First-principles data

Formula & Theory & Remark & Result \\
\hline
HCO* → CH* + O* on Al/Ir-terminated IrAl(110) & RPBE//rev-vdW-DF2 & - & reaction barrier measured from the adsorbed reactant 1.28 eV \\
W(CH$_3$)$_6$* → W(CH$_3$)$_5$* + CH$_3$* on W(110) & r²SCAN+rVV10//rev-vdW-DF2 & the same calculation in rev-vdW-DF2 missed its lab check & reaction barrier measured from the adsorbed reactant 0.02 eV; apparent activation energy relative to the gas-phase reactant -1.03 eV \\